DFT results

* gas-phase conversion of WO2Cl2 to WO2(SiH3)Cl via silylation by SiH4 with release of HCl: transition-state theory with Eckart tunneling on ωB97M-V//ωB97X-D3(BJ) (remark: not checked against measurements) common logarithm of the limiting high-pressure reaction probability per collision at 100 °C -28.0, common logarithm of the limiting high-pressure reaction probability per collision at 200 °C -22.8, common logarithm of the limiting high-pressure reaction probability per collision at 300 °C -19.4, common logarithm of the limiting high-pressure reaction probability per collision at 400 °C -16.9